formula  symmetry  system  method  Q_Hf (Bader, single atom at r = 2.7 Å from the defect centre) [e]  Q_Hf (Bader, single atom at r = 2.8 Å from the defect centre) [e]  Q_O (Bader, single atom at r = 3.1 Å from the defect centre) [e]  mean QTAIM charge q(O) of 2 atoms 3.3 Å from the centre of the defect [e]  Q_O (Bader, single atom at r = 3.5 Å from the defect centre) [e]  Q_O (Bader, single atom at r = 3.6 Å from the defect centre) [e]
monoclinic HfO2  P21/c  Y on Hf's site next to interstitial Cu, charge -2  r2SCAN meta-GGA  2.47  2.56  -1.30  -1.36  -1.36  -1.37